* zinc-blende GaP (F-43m), -3% biaxial strain in the (001) plane, other dimensions held: HSE06@PBE calculated E$_{gap}$ 2.06 eV; vs expt.: unstrained GaP (zinc-blende, F-43m): band gap = 2.3 eV (indirect)